{"formula": "MgZn4SSe4", "sg": "R3m, #160", "xc": "B3LYP+D3(BJ)", "calculated largest E_g near the Fermi energy [eV]": 2.895, "calculated occupied-unoccupied gap [eV]": 2.895}